At the HSE06@PBE level, a neutral gold-on-iodine antisite in AuRbIBr2 (space group P-1) (30-atom cell) shows a theoretical HOMO-LUMO gap of 1.074 eV. At the RPBE+U level, In substituting for Hg in Hg2ZnTe3 (space group C2) (1 in 8) shows a theoretical HOMO-LUMO gap of 0.000 eV. At the DFT (PBE) level, a neutral tungsten-on-silicon antisite (next to 3 Mo, 5 Si and 2 W) in MoW2Si6 (space group C222) (36-atom cell) shows a theoretical HOMO-LUMO gap of 0.000 eV. According to DFT (PBEsol), a substitutional nitrogen impurity at the oxygen site in 2H-copper gallium oxide (space group P6_3/mmc) (1 in 16) has a theoretical HOMO-LUMO gap of 0.000 eV.